Computed values

Crystal	Space group	Method	Remark	E_f [eV/atom]
SnGe3Se2Te2	C2/m	LDA	doubtful: it includes the strain energy of another functional's geometry	-0.17
ordered Sn0.125Si0.875C	Pm	TPSS	doubtful: it includes the strain energy of another functional's geometry	-0.17
La2TiMoN4	P-6m2	LAK	-	-1.04
ScAlTa2O8	P2	SevenNet-l3i5 (machine-learned potential)	-	-3.03